Relaxed structures from a DFT study of interstitial H at the coincidence interface of C54 TiSi2(001) with N-terminated wurtzite AlN(000-1)

They can include metastable forms and reference structures, such as a clean host or a free molecule. Learned potentials proposed many of the starting structures, and made any amorphous part.

A slab (Al36HN36Si54Ti27, net moment 6.3 μB), relaxed in r2SCAN with the first 30 atoms held:
154
Lattice="9.5153 0 0 4.7153 8.2648 0 0 0 36.82" pbc="T T F"
N 11.582 5.033 13.535
N 3.676 2.253 13.556
N 5.257 5.02 13.551
N 8.428 5.037 13.63
N 9.986 7.765 13.648
N 6.824 7.767 13.685
N 6.841 2.275 13.767
N 10.032 2.282 13.76
N 13.161 7.754 13.779
Al 3.707 0.455 14.214
Al 2.186 3.245 14.186
Al 5.184 3.232 14.203
Al 3.673 5.826 14.19
Al 6.824 5.908 14.205
Al 10.04 5.924 14.163
Al 0.548 0.425 14.349
Al 6.831 0.414 14.312
Al 8.44 3.239 14.296
Si 3.765 4.089 16.39
Si 3.748 1.201 16.672
Si 6.241 5.48 16.676
Si 10.752 5.456 16.682
Si 6.358 0.007 16.789
Ti 6.246 2.646 16.754
Ti 10.914 2.659 16.809
Si 8.569 3.918 16.786
Ti 8.534 6.824 16.816
Ti 13.298 6.858 16.801
Si 6.066 8.249 16.817
Si 8.641 1.272 16.925
N 3.696 0.432 6.529
N 8.441 3.187 6.5
N 3.669 5.942 6.546
N 0.526 0.437 6.556
N 6.869 0.432 6.555
N 2.096 3.186 6.564
N 5.265 3.187 6.576
N 6.841 5.941 6.559
N 10.014 5.939 6.577
Al 3.642 2.225 6.865
Al 6.913 2.297 6.88
Al 10.008 2.322 6.859
Al 8.396 4.971 6.864
Al 11.655 5.005 6.868
Al 5.233 5.07 6.871
Al 13.173 7.72 6.882
Al 6.877 7.774 6.862
Al 9.947 7.81 6.881
N 6.842 2.248 8.829
N 10.021 2.239 8.833
N 3.698 2.281 8.841
N 5.267 4.997 8.841
N 8.436 5.028 8.835
N 11.573 5.025 8.845
N 6.791 7.783 8.83
N 10.029 7.77 8.83
N 13.168 7.815 8.829
Al 3.69 0.428 9.231
Al 3.666 5.951 9.218
Al 0.517 0.438 9.348
Al 6.874 0.435 9.345
Al 2.085 3.178 9.251
Al 5.275 3.177 9.317
Al 8.442 3.177 9.264
Al 6.841 5.947 9.272
Al 10.006 5.944 9.311
N 3.693 0.416 11.196
N 2.082 3.177 11.205
N 5.286 3.175 11.234
N 3.671 5.964 11.188
N 6.847 5.952 11.212
N 10.001 5.952 11.223
N 0.515 0.435 11.294
N 6.877 0.437 11.289
N 8.438 3.177 11.253
Al 11.599 5.026 11.628
Al 3.678 2.254 11.653
Al 5.259 5.029 11.65
Al 8.423 5.027 11.694
Al 6.833 7.773 11.734
Al 9.986 7.777 11.714
Al 6.856 2.273 11.764
Al 10.032 2.275 11.756
Al 13.173 7.762 11.775
Si 4.942 3.349 18.821
Ti 12.134 4.734 18.781
Ti 5.009 0.601 18.87
Si 2.698 1.999 18.873
Si 7.398 1.992 18.929
Si 9.737 3.335 18.929
Ti 7.375 4.736 18.892
Si 5.035 6.123 18.876
Si 9.793 6.128 18.887
Si 7.312 7.479 18.908
Si 12.084 7.475 18.92
Ti 9.78 0.597 19.03
Ti 2.627 0.614 21.03
Si 5.051 2.014 21.001
Si 2.585 3.356 20.991
Ti 5.007 4.719 21.024
Ti 9.748 4.747 21.038
Si 7.401 6.129 21.043
Si 12.173 6.093 21.004
Si 9.711 7.483 21.017
Ti 7.408 0.592 21.055
Si 9.79 2.019 21.089
Si 7.345 3.342 21.054
Si 4.955 7.435 21.084
Ti 3.824 2.681 23.132
Si 10.987 4.042 23.148
Ti 10.94 6.788 23.133
Si 8.575 8.18 23.128
Si 1.421 1.28 23.18
Si 6.165 1.287 23.153
Ti 8.567 2.68 23.201
Si 6.231 4.088 23.204
Si 3.776 5.41 23.161
Si 8.523 5.408 23.166
Ti 6.183 6.792 23.188
Si 13.347 8.189 23.186
Si 3.816 1.252 25.214
Si 10.938 5.386 25.25
Si 10.979 8.177 25.233
Si 8.572 1.271 25.325
Ti 6.19 2.656 25.326
Ti 10.962 2.674 25.328
Si 3.873 4.084 25.29
Ti 8.552 6.812 25.283
Ti 13.343 6.794 25.329
Si 6.195 8.2 25.312
Si 8.535 4.103 25.352
Si 6.134 5.412 25.398
Ti 5.033 0.601 27.331
Si 2.811 1.889 27.386
Ti 12.107 4.643 27.444
Si 9.832 6.116 27.356
Si 12.146 7.433 27.429
Ti 9.84 0.689 27.476
Si 7.393 1.928 27.465
Si 4.957 3.43 27.491
Si 9.663 3.39 27.455
Si 7.309 7.548 27.459
Ti 7.409 4.751 27.639
Si 4.945 6.165 27.663
Si 1.597 2.643 29.229
Si 8.672 6.951 29.338
Ti 6.411 0.136 29.497
Si 6.22 2.857 29.456
Ti 10.101 4.899 29.547
Ti 8.666 2.337 29.627
Si 12.391 6.079 29.563
Si 13.679 7.994 29.674
Si 7.394 4.85 30.332
H 8.807 3.987 30.697

A slab (Al36HN36Si54Ti27, net moment 5 μB), relaxed in r2SCAN with the first 30 atoms held:
154
Lattice="9.5153 0 0 4.7153 8.2648 0 0 0 36.82" pbc="T T F"
N 11.582 5.033 13.535
N 3.676 2.253 13.556
N 5.257 5.02 13.551
N 8.428 5.037 13.63
N 9.986 7.765 13.648
N 6.824 7.767 13.685
N 6.841 2.275 13.767
N 10.032 2.282 13.76
N 13.161 7.754 13.779
Al 3.707 0.455 14.214
Al 2.186 3.245 14.186
Al 5.184 3.232 14.203
Al 3.673 5.826 14.19
Al 6.824 5.908 14.205
Al 10.04 5.924 14.163
Al 0.548 0.425 14.349
Al 6.831 0.414 14.312
Al 8.44 3.239 14.296
Si 3.765 4.089 16.39
Si 3.748 1.201 16.672
Si 6.241 5.48 16.676
Si 10.752 5.456 16.682
Si 6.358 0.007 16.789
Ti 6.246 2.646 16.754
Ti 10.914 2.659 16.809
Si 8.569 3.918 16.786
Ti 8.534 6.824 16.816
Ti 13.298 6.858 16.801
Si 6.066 8.249 16.817
Si 8.641 1.272 16.925
N 3.696 0.432 6.529
N 8.441 3.187 6.501
N 3.669 5.942 6.547
N 0.527 0.437 6.556
N 6.869 0.432 6.555
N 2.096 3.186 6.564
N 5.265 3.187 6.576
N 6.841 5.941 6.559
N 10.013 5.938 6.578
Al 3.643 2.225 6.866
Al 6.912 2.297 6.881
Al 10.008 2.321 6.86
Al 8.394 4.973 6.863
Al 11.654 5.005 6.869
Al 5.235 5.071 6.87
Al 13.173 7.72 6.882
Al 6.877 7.772 6.861
Al 9.947 7.809 6.882
N 6.842 2.248 8.829
N 10.021 2.239 8.833
N 3.697 2.281 8.841
N 5.267 4.997 8.842
N 8.436 5.027 8.835
N 11.573 5.024 8.845
N 6.79 7.784 8.83
N 10.029 7.77 8.83
N 13.168 7.815 8.829
Al 3.69 0.428 9.231
Al 3.666 5.951 9.218
Al 0.517 0.438 9.348
Al 6.874 0.435 9.345
Al 2.085 3.178 9.253
Al 5.274 3.177 9.316
Al 8.442 3.177 9.264
Al 6.841 5.947 9.269
Al 10.006 5.944 9.311
N 3.693 0.417 11.196
N 2.082 3.177 11.206
N 5.285 3.175 11.234
N 3.671 5.964 11.188
N 6.847 5.952 11.211
N 10.001 5.952 11.223
N 0.515 0.435 11.294
N 6.877 0.437 11.29
N 8.438 3.177 11.253
Al 5.259 5.029 11.65
Al 11.599 5.026 11.629
Al 3.679 2.254 11.653
Al 8.423 5.027 11.694
Al 6.833 7.773 11.733
Al 9.986 7.777 11.714
Al 6.856 2.273 11.764
Al 10.032 2.275 11.756
Al 13.173 7.762 11.775
Si 4.941 3.346 18.82
Ti 12.134 4.734 18.782
Ti 5.008 0.6 18.872
Si 2.697 1.998 18.874
Si 7.398 1.99 18.928
Si 9.737 3.335 18.928
Ti 7.374 4.735 18.892
Si 5.034 6.123 18.873
Si 9.792 6.128 18.888
Si 7.312 7.478 18.908
Si 12.085 7.476 18.92
Ti 9.78 0.597 19.028
Ti 2.627 0.612 21.032
Si 5.05 2.015 21.005
Si 2.586 3.356 20.992
Ti 5.006 4.719 21.016
Ti 9.746 4.746 21.037
Si 7.401 6.129 21.041
Si 12.166 6.094 21.004
Si 9.706 7.48 21.022
Ti 7.403 0.592 21.056
Si 9.789 2.018 21.087
Si 7.345 3.342 21.054
Si 4.954 7.433 21.08
Ti 3.819 2.673 23.139
Si 10.979 4.042 23.144
Si 3.781 5.411 23.145
Ti 10.937 6.799 23.141
Si 8.576 8.191 23.138
Si 1.417 1.276 23.178
Si 6.161 1.284 23.164
Ti 8.566 2.674 23.199
Si 6.223 4.079 23.196
Si 8.523 5.406 23.164
Ti 6.185 6.795 23.186
Si 13.347 8.189 23.177
Si 10.921 5.392 25.242
Si 3.824 1.247 25.259
Si 8.572 1.261 25.322
Ti 6.193 2.658 25.333
Ti 10.967 2.671 25.32
Si 3.855 4.082 25.263
Si 8.543 4.092 25.334
Ti 8.542 6.814 25.275
Ti 13.323 6.788 25.305
Si 6.183 8.208 25.31
Si 10.963 8.188 25.275
Si 6.138 5.419 25.382
Si 9.779 6.119 27.325
Ti 5.038 0.634 27.437
Si 2.782 1.902 27.404
Si 4.931 3.456 27.444
Ti 12.093 4.645 27.407
Si 12.146 7.417 27.419
Si 7.299 7.572 27.433
Ti 9.81 0.682 27.511
Si 7.452 1.916 27.464
Si 9.68 3.405 27.451
Ti 7.385 4.725 27.608
Si 4.924 6.081 27.578
Si 1.631 2.712 29.276
Si 8.386 6.781 29.342
Si 6.197 2.845 29.359
Ti 10.148 4.992 29.511
Si 12.473 6.112 29.521
Ti 7.032 0.335 29.567
Si 4.738 7.614 29.631
Ti 8.686 2.469 29.666
Si 7.622 4.734 30.276
H 8.079 1.152 30.829

A slab (Al36HN36Si54Ti27, net moment 5.2 μB), relaxed in r2SCAN with the first 30 atoms held:
154
Lattice="9.5153 0 0 4.7153 8.2648 0 0 0 36.82" pbc="T T F"
N 11.582 5.033 13.535
N 3.676 2.253 13.556
N 5.257 5.02 13.551
N 8.428 5.037 13.63
N 9.986 7.765 13.648
N 6.824 7.767 13.685
N 6.841 2.275 13.767
N 10.032 2.282 13.76
N 13.161 7.754 13.779
Al 3.707 0.455 14.214
Al 2.186 3.245 14.186
Al 5.184 3.232 14.203
Al 3.673 5.826 14.19
Al 6.824 5.908 14.205
Al 10.04 5.924 14.163
Al 0.548 0.425 14.349
Al 6.831 0.414 14.312
Al 8.44 3.239 14.296
Si 3.765 4.089 16.39
Si 3.748 1.201 16.672
Si 6.241 5.48 16.676
Si 10.752 5.456 16.682
Si 6.358 0.007 16.789
Ti 6.246 2.646 16.754
Ti 10.914 2.659 16.809
Si 8.569 3.918 16.786
Ti 8.534 6.824 16.816
Ti 13.298 6.858 16.801
Si 6.066 8.249 16.817
Si 8.641 1.272 16.925
H 6.841 5.94 5.32
N 6.84 5.941 6.344
N 0.522 0.436 6.549
N 3.694 0.428 6.513
N 6.869 0.433 6.544
N 8.438 3.191 6.484
N 3.673 5.943 6.529
N 2.096 3.186 6.555
N 5.268 3.183 6.568
N 10.014 5.943 6.57
Al 10.013 2.331 6.846
Al 3.633 2.226 6.853
Al 6.918 2.286 6.871
Al 8.419 4.958 6.871
Al 11.658 4.997 6.856
Al 5.212 5.056 6.879
Al 13.16 7.723 6.874
Al 6.876 7.8 6.871
Al 9.955 7.819 6.874
N 10.017 2.236 8.828
N 3.704 2.278 8.837
N 6.843 2.25 8.824
N 5.292 5.011 8.815
N 8.412 5.044 8.808
N 11.573 5.031 8.84
N 6.791 7.755 8.805
N 10.026 7.771 8.826
N 13.171 7.812 8.824
Al 3.691 0.426 9.225
Al 2.085 3.178 9.227
Al 3.668 5.953 9.213
Al 0.517 0.434 9.34
Al 6.875 0.435 9.334
Al 5.278 3.178 9.308
Al 8.44 3.179 9.255
Al 6.842 5.948 9.335
Al 10.004 5.947 9.302
N 3.689 0.414 11.191
N 2.083 3.177 11.194
N 5.286 3.179 11.227
N 8.438 3.181 11.245
N 3.675 5.961 11.182
N 6.847 5.952 11.235
N 9.996 5.95 11.216
N 0.519 0.432 11.286
N 6.877 0.436 11.284
Al 3.677 2.256 11.647
Al 11.599 5.024 11.623
Al 10.034 2.276 11.748
Al 5.253 5.026 11.664
Al 8.428 5.023 11.708
Al 6.833 7.78 11.748
Al 9.986 7.777 11.711
Al 6.856 2.274 11.76
Al 13.174 7.762 11.772
Si 4.941 3.346 18.821
Ti 12.133 4.732 18.781
Ti 5.007 0.599 18.871
Si 2.696 1.997 18.874
Si 7.397 1.99 18.929
Si 9.736 3.333 18.929
Ti 7.373 4.734 18.891
Si 5.033 6.122 18.876
Si 9.791 6.125 18.887
Si 7.31 7.476 18.909
Si 12.082 7.473 18.92
Ti 9.778 0.594 19.029
Ti 2.626 0.611 21.031
Si 5.048 2.012 21.002
Si 2.584 3.355 20.991
Ti 5.005 4.717 21.023
Ti 9.746 4.745 21.039
Si 7.4 6.128 21.042
Si 12.172 6.09 21.004
Si 9.709 7.48 21.019
Ti 7.406 0.589 21.055
Si 9.788 2.017 21.087
Si 7.343 3.341 21.054
Si 4.953 7.432 21.084
Ti 3.822 2.678 23.134
Si 10.983 4.038 23.146
Ti 10.939 6.787 23.134
Si 8.574 8.178 23.13
Si 1.418 1.277 23.177
Si 6.163 1.286 23.153
Ti 8.564 2.675 23.198
Si 6.228 4.085 23.202
Si 3.776 5.408 23.159
Si 8.521 5.403 23.168
Ti 6.183 6.789 23.19
Si 13.345 8.189 23.186
Si 3.813 1.248 25.218
Si 10.933 5.381 25.248
Si 10.973 8.179 25.234
Si 8.561 1.273 25.332
Ti 6.188 2.658 25.326
Ti 10.96 2.669 25.325
Si 3.868 4.083 25.291
Si 8.543 4.093 25.346
Ti 8.545 6.808 25.286
Ti 13.334 6.794 25.323
Si 6.188 8.201 25.312
Si 6.132 5.409 25.403
Ti 5.027 0.59 27.341
Si 9.815 6.099 27.344
Si 2.806 1.888 27.384
Ti 12.117 4.649 27.445
Si 12.118 7.415 27.419
Ti 9.834 0.693 27.479
Si 7.376 1.936 27.474
Si 4.97 3.424 27.493
Si 9.673 3.389 27.455
Si 7.292 7.53 27.457
Ti 7.4 4.749 27.648
Si 4.926 6.192 27.646
Si 1.62 2.65 29.239
Si 8.569 6.84 29.351
Ti 6.532 0.238 29.482
Si 6.245 2.954 29.473
Ti 10.168 4.917 29.537
Ti 8.691 2.34 29.634
Si 12.441 6.12 29.565
Si 13.762 8.008 29.717
Si 7.706 4.693 30.326

A slab (Al36HN36Si54Ti27, net moment 5 μB), relaxed in r2SCAN with the first 30 atoms held:
154
Lattice="9.5153 0 0 4.7153 8.2648 0 0 0 36.82" pbc="T T F"
N 11.582 5.033 13.535
N 3.676 2.253 13.556
N 5.257 5.02 13.551
N 8.428 5.037 13.63
N 9.986 7.765 13.648
N 6.824 7.767 13.685
N 6.841 2.275 13.767
N 10.032 2.282 13.76
N 13.161 7.754 13.779
Al 3.707 0.455 14.214
Al 2.186 3.245 14.186
Al 5.184 3.232 14.203
Al 3.673 5.826 14.19
Al 6.824 5.908 14.205
Al 10.04 5.924 14.163
Al 0.548 0.425 14.349
Al 6.831 0.414 14.312
Al 8.44 3.239 14.296
Si 3.765 4.089 16.39
Si 3.748 1.201 16.672
Si 6.241 5.48 16.676
Si 10.752 5.456 16.682
Si 6.358 0.007 16.789
Ti 6.246 2.646 16.754
Ti 10.914 2.659 16.809
Si 8.569 3.918 16.786
Ti 8.534 6.824 16.816
Ti 13.298 6.858 16.801
Si 6.066 8.249 16.817
Si 8.641 1.272 16.925
N 3.696 0.433 6.529
N 8.441 3.187 6.5
N 3.669 5.942 6.546
N 0.526 0.437 6.556
N 6.869 0.432 6.555
N 2.096 3.186 6.564
N 5.265 3.187 6.576
N 6.841 5.942 6.559
N 10.014 5.939 6.578
Al 3.642 2.225 6.866
Al 6.912 2.297 6.88
Al 10.008 2.322 6.859
Al 8.395 4.972 6.864
Al 11.655 5.005 6.869
Al 5.234 5.071 6.87
Al 13.173 7.72 6.882
Al 6.878 7.774 6.862
Al 9.948 7.81 6.881
N 6.842 2.248 8.829
N 10.021 2.239 8.833
N 3.698 2.281 8.841
N 5.267 4.997 8.842
N 8.436 5.028 8.835
N 11.573 5.025 8.845
N 6.791 7.783 8.83
N 10.029 7.77 8.83
N 13.169 7.815 8.829
Al 3.69 0.428 9.231
Al 3.666 5.951 9.218
Al 0.517 0.438 9.348
Al 6.874 0.435 9.345
Al 2.085 3.178 9.252
Al 5.275 3.177 9.316
Al 8.442 3.177 9.264
Al 6.841 5.947 9.272
Al 10.006 5.944 9.311
N 3.693 0.416 11.196
N 2.082 3.177 11.205
N 5.286 3.175 11.234
N 3.671 5.964 11.188
N 6.847 5.952 11.212
N 10.001 5.952 11.223
N 0.515 0.435 11.294
N 6.877 0.437 11.29
N 8.438 3.177 11.253
Al 11.599 5.026 11.628
Al 3.679 2.254 11.653
Al 5.259 5.029 11.65
Al 8.423 5.027 11.694
Al 6.833 7.773 11.733
Al 9.986 7.777 11.714
Al 6.856 2.273 11.764
Al 10.032 2.275 11.756
Al 13.174 7.762 11.775
Si 4.942 3.348 18.82
Ti 12.134 4.735 18.782
Ti 5.009 0.601 18.87
Si 2.697 1.998 18.873
Si 7.398 1.991 18.928
Si 9.738 3.335 18.928
Ti 7.375 4.737 18.893
Si 5.034 6.125 18.875
Si 9.793 6.13 18.886
Si 7.311 7.479 18.909
Si 12.084 7.475 18.919
Ti 9.78 0.597 19.03
Ti 2.626 0.615 21.032
Si 5.05 2.014 21.001
Si 2.586 3.357 20.992
Ti 5.006 4.718 21.018
Ti 9.747 4.748 21.035
Si 7.399 6.131 21.046
Si 12.171 6.095 21.003
Si 9.707 7.482 21.019
Ti 7.407 0.593 21.053
Si 9.791 2.019 21.09
Si 7.346 3.342 21.054
Si 4.956 7.433 21.085
Ti 3.825 2.68 23.134
Si 10.981 4.043 23.142
Si 3.781 5.411 23.149
Ti 10.937 6.792 23.134
Si 8.575 8.19 23.133
Si 1.417 1.277 23.183
Si 6.164 1.286 23.151
Ti 8.567 2.679 23.203
Si 6.23 4.083 23.199
Si 8.523 5.403 23.167
Ti 6.185 6.795 23.2
Si 13.345 8.194 23.18
Si 3.798 1.255 25.234
Si 10.936 5.391 25.242
Si 10.96 8.178 25.243
Si 8.58 1.27 25.329
Ti 6.189 2.653 25.323
Ti 10.953 2.683 25.321
Si 3.863 4.087 25.28
Ti 8.544 6.811 25.276
Ti 13.346 6.797 25.301
Si 6.202 8.21 25.341
Si 8.55 4.096 25.355
Si 6.138 5.405 25.407
Si 9.807 6.101 27.329
Ti 5.025 0.666 27.362
Si 2.754 1.915 27.389
Ti 12.103 4.649 27.438
Si 12.138 7.409 27.372
Ti 9.812 0.667 27.526
Si 7.413 1.903 27.464
Si 9.671 3.384 27.48
Si 4.978 3.479 27.454
Si 7.359 7.56 27.485
Si 4.937 6.136 27.603
Ti 7.405 4.767 27.678
Si 1.639 2.733 29.287
Si 8.939 7.199 29.286
Si 6.232 2.858 29.417
Ti 6.682 0.236 29.463
Si 12.437 6.127 29.526
Ti 8.707 2.264 29.65
Ti 10.099 4.987 29.564
Si 4.479 7.827 29.775
Si 7.648 4.55 30.284
H 8.147 0.712 30.625

A slab (Al36HN36Si54Ti27, net moment 5.3 μB), relaxed in r2SCAN with the first 30 atoms held:
154
Lattice="9.5153 0 0 4.7153 8.2648 0 0 0 36.82" pbc="T T F"
N 11.582 5.033 13.535
N 3.676 2.253 13.556
N 5.257 5.02 13.551
N 8.428 5.037 13.63
N 9.986 7.765 13.648
N 6.824 7.767 13.685
N 6.841 2.275 13.767
N 10.032 2.282 13.76
N 13.161 7.754 13.779
Al 3.707 0.455 14.214
Al 2.186 3.245 14.186
Al 5.184 3.232 14.203
Al 3.673 5.826 14.19
Al 6.824 5.908 14.205
Al 10.04 5.924 14.163
Al 0.548 0.425 14.349
Al 6.831 0.414 14.312
Al 8.44 3.239 14.296
Si 3.765 4.089 16.39
Si 3.748 1.201 16.672
Si 6.241 5.48 16.676
Si 10.752 5.456 16.682
Si 6.358 0.007 16.789
Ti 6.246 2.646 16.754
Ti 10.914 2.659 16.809
Si 8.569 3.918 16.786
Ti 8.534 6.824 16.816
Ti 13.298 6.858 16.801
Si 6.066 8.249 16.817
Si 8.641 1.272 16.925
H 3.667 5.944 5.324
N 3.667 5.943 6.348
N 3.697 0.432 6.547
N 6.871 0.428 6.479
N 2.099 3.19 6.53
N 8.44 3.187 6.547
N 6.835 5.943 6.518
N 0.527 0.426 6.551
N 5.263 3.186 6.569
N 10.015 5.948 6.57
Al 6.878 7.742 6.849
Al 10.01 7.846 6.847
Al 3.626 2.238 6.856
Al 6.861 2.198 6.869
Al 10.075 2.297 6.874
Al 8.371 5.047 6.873
Al 11.611 4.966 6.881
Al 5.297 5.059 6.879
Al 13.113 7.801 6.872
N 9.995 2.244 8.825
N 3.707 2.274 8.838
N 6.859 2.282 8.823
N 5.218 5.015 8.814
N 8.447 4.999 8.826
N 11.61 5.057 8.816
N 6.793 7.797 8.827
N 10.005 7.76 8.831
N 13.189 7.761 8.806
Al 3.692 0.425 9.235
Al 2.092 3.185 9.213
Al 6.833 5.95 9.22
Al 0.514 0.426 9.341
Al 6.874 0.426 9.261
Al 5.271 3.184 9.307
Al 8.438 3.177 9.331
Al 10.012 5.949 9.302
Al 3.668 5.957 9.334
N 3.691 0.418 11.201
N 2.079 3.181 11.182
N 5.286 3.18 11.226
N 6.846 5.947 11.184
N 10.003 5.946 11.215
N 3.67 5.961 11.234
N 0.512 0.435 11.287
N 6.881 0.436 11.254
N 8.439 3.177 11.276
Al 3.677 2.255 11.647
Al 11.59 5.018 11.646
Al 5.269 5.025 11.665
Al 8.421 5.032 11.698
Al 6.833 7.771 11.725
Al 9.991 7.779 11.698
Al 6.851 2.264 11.76
Al 10.038 2.272 11.762
Al 13.168 7.776 11.786
Si 4.942 3.348 18.821
Ti 12.135 4.734 18.781
Ti 5.008 0.601 18.871
Si 2.698 1.998 18.873
Si 7.398 1.991 18.929
Si 9.737 3.335 18.929
Ti 7.374 4.735 18.891
Si 5.035 6.123 18.876
Si 9.793 6.127 18.887
Si 7.311 7.477 18.909
Si 12.084 7.474 18.92
Ti 9.78 0.596 19.029
Ti 2.627 0.613 21.031
Si 5.049 2.013 21.002
Si 2.586 3.356 20.991
Ti 5.007 4.719 21.023
Ti 9.748 4.746 21.039
Si 7.401 6.129 21.042
Si 12.173 6.092 21.004
Si 9.71 7.482 21.018
Ti 7.408 0.591 21.055
Si 9.79 2.018 21.087
Si 7.345 3.342 21.054
Si 4.954 7.434 21.084
Ti 3.824 2.681 23.134
Si 10.985 4.04 23.147
Ti 10.94 6.79 23.133
Si 8.576 8.18 23.129
Si 1.419 1.28 23.177
Si 6.164 1.289 23.153
Ti 8.566 2.677 23.199
Si 6.23 4.087 23.203
Si 3.777 5.41 23.159
Si 8.523 5.406 23.168
Ti 6.184 6.792 23.19
Si 13.347 8.191 23.186
Si 3.815 1.251 25.218
Si 10.935 5.384 25.248
Si 10.975 8.181 25.234
Si 8.563 1.276 25.332
Ti 6.19 2.661 25.326
Ti 10.962 2.671 25.325
Si 3.871 4.086 25.291
Si 8.545 4.096 25.346
Ti 8.548 6.811 25.286
Ti 13.337 6.797 25.323
Si 6.19 8.204 25.312
Si 6.134 5.411 25.403
Ti 5.029 0.591 27.34
Si 9.818 6.102 27.344
Si 2.808 1.89 27.384
Ti 12.118 4.651 27.446
Si 12.121 7.417 27.419
Ti 9.837 0.695 27.479
Si 7.377 1.939 27.474
Si 4.972 3.425 27.494
Si 9.675 3.391 27.456
Si 7.295 7.533 27.457
Ti 7.402 4.752 27.65
Si 4.928 6.194 27.646
Si 1.621 2.652 29.24
Si 8.576 6.846 29.351
Ti 6.528 0.239 29.481
Si 6.247 2.957 29.475
Ti 10.168 4.918 29.537
Ti 8.693 2.341 29.633
Si 12.44 6.121 29.565
Si 13.759 8.011 29.716
Si 7.706 4.695 30.326

A slab (Al36HN36Si54Ti27, net moment 5 μB), relaxed in r2SCAN with the first 30 atoms held:
154
Lattice="9.5153 0 0 4.7153 8.2648 0 0 0 36.82" pbc="T T F"
N 11.582 5.033 13.535
N 3.676 2.253 13.556
N 5.257 5.02 13.551
N 8.428 5.037 13.63
N 9.986 7.765 13.648
N 6.824 7.767 13.685
N 6.841 2.275 13.767
N 10.032 2.282 13.76
N 13.161 7.754 13.779
Al 3.707 0.455 14.214
Al 2.186 3.245 14.186
Al 5.184 3.232 14.203
Al 3.673 5.826 14.19
Al 6.824 5.908 14.205
Al 10.04 5.924 14.163
Al 0.548 0.425 14.349
Al 6.831 0.414 14.312
Al 8.44 3.239 14.296
Si 3.765 4.089 16.39
Si 3.748 1.201 16.672
Si 6.241 5.48 16.676
Si 10.752 5.456 16.682
Si 6.358 0.007 16.789
Ti 6.246 2.646 16.754
Ti 10.914 2.659 16.809
Si 8.569 3.918 16.786
Ti 8.534 6.824 16.816
Ti 13.298 6.858 16.801
Si 6.066 8.249 16.817
Si 8.641 1.272 16.925
N 3.696 0.432 6.529
N 8.441 3.187 6.499
N 3.669 5.942 6.546
N 0.526 0.437 6.556
N 6.869 0.432 6.555
N 2.096 3.186 6.564
N 5.265 3.186 6.576
N 6.841 5.941 6.559
N 10.014 5.939 6.577
Al 3.641 2.225 6.865
Al 6.913 2.297 6.88
Al 10.009 2.322 6.858
Al 8.397 4.971 6.864
Al 11.655 5.004 6.868
Al 5.232 5.069 6.871
Al 13.173 7.72 6.882
Al 6.877 7.776 6.863
Al 9.947 7.81 6.881
N 6.842 2.248 8.828
N 10.021 2.239 8.833
N 3.699 2.281 8.842
N 5.268 4.998 8.841
N 8.435 5.028 8.834
N 11.573 5.025 8.845
N 6.791 7.782 8.83
N 10.029 7.77 8.83
N 13.168 7.815 8.829
Al 3.69 0.428 9.231
Al 2.085 3.178 9.249
Al 3.665 5.951 9.218
Al 0.517 0.438 9.348
Al 6.874 0.435 9.345
Al 5.275 3.176 9.316
Al 8.442 3.177 9.264
Al 6.841 5.947 9.274
Al 10.006 5.944 9.311
N 3.693 0.416 11.196
N 2.082 3.177 11.204
N 5.286 3.175 11.234
N 3.671 5.963 11.188
N 6.847 5.952 11.213
N 10.001 5.952 11.223
N 0.515 0.435 11.294
N 6.877 0.437 11.289
N 8.438 3.177 11.253
Al 11.599 5.025 11.628
Al 3.678 2.255 11.652
Al 5.258 5.029 11.651
Al 8.423 5.027 11.694
Al 6.833 7.773 11.734
Al 9.986 7.777 11.714
Al 6.856 2.273 11.764
Al 10.032 2.275 11.755
Al 13.173 7.762 11.775
Si 4.94 3.345 18.817
Ti 12.134 4.733 18.781
Ti 5.008 0.599 18.869
Si 2.696 1.997 18.875
Si 7.396 1.99 18.927
Si 9.737 3.333 18.93
Ti 7.374 4.735 18.894
Si 5.032 6.124 18.874
Si 9.792 6.127 18.886
Si 7.313 7.48 18.91
Si 12.085 7.477 18.918
Ti 9.78 0.598 19.032
Ti 2.625 0.613 21.037
Si 5.054 2.012 20.998
Si 2.582 3.357 20.986
Ti 5.006 4.716 21.01
Ti 9.744 4.748 21.036
Si 7.395 6.128 21.047
Si 12.162 6.096 20.998
Si 9.698 7.481 21.02
Ti 7.405 0.591 21.054
Si 9.79 2.02 21.093
Si 7.35 3.339 21.055
Si 4.954 7.433 21.086
Ti 3.811 2.665 23.122
Si 10.975 4.044 23.139
Si 3.776 5.413 23.129
Ti 10.934 6.801 23.133
Si 8.582 8.194 23.143
Si 1.414 1.265 23.194
Si 6.156 1.277 23.157
Ti 8.568 2.666 23.211
Si 6.216 4.06 23.181
Si 8.525 5.41 23.166
Ti 6.18 6.791 23.202
Si 13.341 8.191 23.187
Si 3.846 4.074 25.227
Si 10.919 5.399 25.226
Si 3.805 1.26 25.258
Ti 6.207 2.651 25.321
Ti 10.951 2.678 25.305
Si 8.549 4.094 25.331
Ti 8.524 6.812 25.287
Ti 13.344 6.784 25.296
Si 10.962 8.181 25.274
Si 8.597 1.256 25.363
Si 6.15 5.378 25.364
Si 6.201 8.217 25.364
Si 9.782 6.141 27.308
Ti 5.052 0.685 27.446
Si 2.701 1.89 27.4
Si 4.859 3.378 27.363
Si 9.692 3.434 27.448
Ti 12.119 4.659 27.383
Si 12.158 7.419 27.391
Si 7.447 1.926 27.497
Si 4.998 6.059 27.54
Si 7.393 7.584 27.534
Ti 9.795 0.632 27.583
Ti 7.362 4.686 27.583
Si 11.022 2.68 29.291
Si 5.957 2.653 29.37
Si 9.11 7.32 29.403
Ti 10.391 5.114 29.474
Si 12.938 6.175 29.462
Ti 6.987 0.291 29.553
Ti 8.522 2.79 29.665
Si 5.726 4.994 29.752
Si 7.977 5.354 30.277
H 8.286 1.161 30.528
